With PBE+D3(BJ), we obtain for epsilon-InSe in P-6m2 (+1% biaxial strain in the (0001) plane) an energy relative to the unstrained cell of 1.069 meV/atom and a mean in-plane stress, positive in tension of 0.741 GPa.

With PBE+D3(BJ), we obtain for monoclinic TaYCl8 in P2, no. 3 (remark: doubtful) an electron effective mass of 2.54 m_e.

Calculations on Al$_{3}$VO$_{6}$ in R3 (+2% biaxial strain in the (0001) plane) with DFT (LDA) yield a largest spin moment on one atom of 1.776 μB.

With DFT-PBE, we obtain for Mn2Fe3Co3 in Pmm2 (+2.4% uniaxial strain along [100]) (remark: doubtful) a density of states within about 0.2 eV of the Fermi level of 1.216 states/eV per atom, a spin polarisation near the Fermi level of 18.10 % and a largest spin moment on one atom of 1.752 μB.